DFT results

At the ωB97M-V without VV10//ωB97X-D3(BJ) level, gaseous WPhF5 (name: pentafluoro(phenyl)tungsten) (remark: not checked against measurements) shows a rotationally averaged electronic polarisability in the static limit of 18.0 Å3. At the LC-ωPBE-D3(BJ)/SMD//B3LYP-D4 with no outer waters level, the aqueous conversion of [Cu(C2F3O2)(H2O)5]⁺ (octahedral, doublet, ligand bound by 1 carboxyl O) to [Cu(C2F3O2)(H2O)4]⁺ (square pyramidal, doublet, ligand bound by 1 carboxyl O) (balanced by liquid water; ligand, in any protonation state: trifluoroacetate) (remark: not checked against measurements) shows a ΔG⦵ at 25 °C of -4.5 kJ/mol. At the HSE06-D3(BJ)//r²SCAN+rVV10 level, the etch step *Ti + *OH + HCl(g) + H2O(g) → *Ti-Cl + H2O(g) + H2O(g) (HCl turning OH into H2O, with H2O as the proton's relay) on hydroxylated anatase TiO2(001), with 4.7 terminal OH per nm² (1.28 nm² cell) (remark: not checked against measurements) shows an E_coads of both molecules before reaction (negative if bound) of -1.16 eV, an energy of reaction between the separated reactants and the separated products of -0.15 eV, a reaction energy from the separated reactants to the adsorbed products, before desorption of -1.44 eV and a total desorption energy of both gaseous products of 1.28 eV. At the optB86b-vdW on r²SCAN geometries level, a Ga-for-Al substitution (Ga_Al) in NiAl (nickel monoaluminide) (#221) (remark: not checked against measurements) shows an E_sol(Ga), μ_Ga = E_bulk(Ga), μ_Al = E_bulk(Al) of 0.58 eV. According to scalar-relativistic r²SCAN, the isolated neutral Ti–Re diatomic system (lowest electronic state found, the interaction energy over the bare nuclei's repulsion) (remark: not checked against measurements) has an interatomic screening function at 0.7 Å separation of 0.0192, an interatomic screening function at 0.8 Å separation of 0.0125 and an interatomic screening function at 0.9 Å separation of 0.00811. At the ωB97M-V/C-PCM//B3LYP-D4 level, the reaction S(O)2(OH)(OOH) + SiH2(GeH3)2 → H2SO4 + SiH2(GeH3)(OGeH3) in aqueous solution (undissociated molecules at 1 mol/L in pure water, no explicit solvent) (remark: checked against only a few measurements) shows a change in Gibbs energy on reaction at 25 °C of -436.6 kJ/mol. At the DFT-r2SCAN level, a Ga atom (bonded to 4 O; 3.95 Å from the defect) at interstitial H (charge -1; as a hydroxyl; nearest metals Ga at 2.4 Å, Zn at 2.5 Å, In at 2.5 Å, Zn at 3.0 Å and In at 3.0 Å) in low-density a-InGaZnO4 (ρ = 4.75 g/cm³) (remark: such values missed their lab check; a learned potential made the glass; it may ionize in a larger cell; metals trap two of the electrons, and in HSE06 such forms are almost never as stable as charge +1) shows a ⁷¹Ga NMR quadrupolar coupling parameter C_Q of 28.3 MHz and an EFG asymmetry parameter η of 0.20. At the r²SCAN on r²SCAN+rVV10 geometries level, a free-standing (110) film of 16 cation layers cut from monoclinic (P21/c) Hf0.5Zr0.5O2 (Hf and Zr in alternate planes, bare) (remark: not checked against measurements) shows an E_surf (mean of both faces) of 1.6 J m⁻², an energy above the bulk monoclinic (P21/c) polymorph of 235.3 meV per cation, a ΔE_bulk of the parent phase relative to the m-phase (P21/c) of 0.3 meV per cation and a magnitude of the vacuum potential step across the slab of 0.17 eV.